Computed values

When the recoil ejection of H2O from the surface of initially bare amorphous HfO2, then modified (added HBr: 5.0 per nm²) (kick along the outward normal to the group H2O as a whole, which has 1 O-Hf bond to the surface and whose O lies 3.60 Å below the highest atom, 1.19 nm² cell at 0 K, one trajectory after a recoil of 4.162 eV) is calculated with r2SCAN molecular dynamics (remark: may be off, as the trajectory didn't conserve energy well; a learned potential made the glass), the change in H₂O height from 0 to 8.03 fs is 0.53 angstrom, the change in H₂O height from 0 to 17.26 fs is 1.05 angstrom, the change in H₂O height from 0 to 28.34 fs is 1.53 angstrom, the change in H₂O height from 0 to 46.98 fs is 2.00 angstrom, the change in H₂O height from 0 to 93.32 fs is 2.51 angstrom and the change in H₂O height from 0 to 120.32 fs is 3.03 angstrom.